SiC2N4 [Pn-3m], at 4 GPa by DFT (r2SCAN) → lattice constant a 6.567 Å, density 1.268 g/cm³, mean distance to the nearest neighbour 1.257 Å, shortest distance from N to its first shell of neighbours 1.191 Å, longest distance from N to its first shell of neighbours 1.191 Å, change in volume -3.309 %
MgZn<sub>2</sub>O<sub>3</sub> [I4/mmm], +0.8% (001) biaxial strain by DFT (r2SCAN) → energy relative to the unstrained cell 0.983 meV/atom, mean in-plane stress, positive in tension 2.083 GPa
ZrAgGa [I4mm] by DFT (PBEsol) → elastic constant C13 94.74 GPa, elastic constant C33 160.4 GPa, elastic constant C44 72.04 GPa, Drude plasma energy (mean over directions) 4.313 eV, Drude plasma energy (in the basal plane) 4.604 eV, Drude plasma energy (along c) 3.662 eV
InAg<sub>2</sub>Sb [Pmmm] by hybrid DFT (HSE06) → calculated band gap 0.00 eV
MgCO3 [P321], +1% uniaxial strain along [0001] by hybrid DFT (HSE06) → calculated smallest direct gap 7.175 eV
Sn<sub>3</sub>NbGa<sub>2</sub>N<sub>2</sub> [P3m1] by SevenNet-0 (machine-learned potential) → lowest optical phonon at the zone centre (negative if imaginary) -30.99 cm⁻¹
Sc<sub>4</sub>SSe<sub>3</sub>Te<sub>2</sub> [R3m] by rVV10 → mean electron mass 0.70 electron masses
Cu3Au-type TiPt<sub>3</sub> by DFT (r2SCAN) (remark: doubtful) → density of states within about 0.2 eV of the Fermi level 0.385 states/eV per atom
LuSc<sub>2</sub>InN<sub>4</sub> [P4/mmm] by hybrid DFT (HSE06) → calculated smallest direct gap 1.571 eV
Co<sub>2</sub>CdGe<sub>2</sub> [C2/m] by DFT (r2SCAN) → volume 14.8 Å³ per atom
AgIn3As2Se2 [P-4m2] by r2SCAN+D3(BJ)-ATM → energy of formation -0.44 eV per atom
Sr4Cl3FAt4 [I-42m] by r2SCAN+rVV10+SOC (remark: doubtful) → hole mass (harmonic mean over directions) 0.640 m_e
RuCu<sub>8</sub> [I4/mmm], 3 GPa by PET-MAD-S 1.6 (machine-learned potential) → lowest optical phonon at the zone centre (negative if imaginary) 137.4 cm⁻¹
Sc<sub>4</sub>Se<sub>5</sub>S [Fdd2] by PET-MAD-S 1.6 (machine-learned potential) → bulk modulus 50 GPa
Sn<sub>2</sub>CGe [P3m1] by HSEsol+SOC → density of states within about 0.4 eV of the Fermi level 0.122 states/eV per atom
ScMnCuPt [F-43m] by hybrid DFT (HSE06) → density of states within about 0.2 eV of the Fermi level 0.448 states/eV per atom, spin polarisation near the Fermi level -3.03 %, largest spin moment on one atom 4.475 μB
Ta2RuNi [P4/mmm] by hybrid DFT (HSE06) → calculated band gap 0.00 eV
Mg<sub>2</sub>Cu<sub>3</sub>Zn<sub>3</sub> [Amm2] by PET-MAD-S 1.6 (machine-learned potential) → energy of formation -0.08 eV per atom
Ta<sub>2</sub>Si [I4/mcm], [100] axis strained uniaxially by +2.4% by DFT (LDA) (remark: without LO-TO splitting) → top optical phonon 455 cm⁻¹
GaAl<sub>3</sub>As<sub>3</sub>P [R3m] by r2SCAN-L → volume 22.2 Å³ per atom
V<sub>5</sub>Ni [P2/m], +0.5% (001) biaxial strain by DFT (r2SCAN) (remark: without LO-TO splitting) → top optical phonon 304 cm⁻¹
HfTe<sub>2</sub> [R-3m] by HSE06+D3(BJ) → calculated band gap 0.00 eV
Sc4La3BiO12 [P1], +2% biaxial strain in the (001) plane by DFT (PBEsol) → energy relative to the unstrained cell 6.845 meV/atom, mean in-plane stress, positive in tension 4.128 GPa
LiSnP [R-3m] by mBEEF → volume 20.2 Å³ per atom
TaCu<sub>2</sub> [I4/mmm] by hybrid DFT (HSE06) → calculated band gap 0.00 eV
VWAgPt [Pmmm] by DFT (r2SCAN) → energy of formation 0.18 eV per atom
InAl<sub>3</sub>BN<sub>5</sub> [R3m] by DFT (r2SCAN) → energy of formation -0.92 eV per atom
Nb<sub>2</sub>Sn [Fmmm] by DFT (r2SCAN) → lattice constant a 5.022 Å, lattice constant b 5.023 Å, lattice constant c 9.108 Å, density 8.804 g/cm³, mean distance to the nearest neighbour 2.903 Å, mean distance from Nb to its 14 nearest neighbours 3.121 Å
TaMo<sub>2</sub>S<sub>5</sub>Se [P3m1] by BEEF-vdW → calculated band gap 0.00 eV
MgZr<sub>3</sub>Pt<sub>2</sub>PdAl<sub>2</sub> [Amm2] by HSEsol → calculated band gap 0.00 eV
HfZrSe<sub>2</sub>Te<sub>2</sub> [P2/m] by HSE06+D3(BJ) → calculated band gap 0.00 eV
Al<sub>2</sub>B<sub>2</sub>NAs<sub>3</sub> [Cm] by hybrid DFT (HSE06) → energy of formation -0.15 eV per atom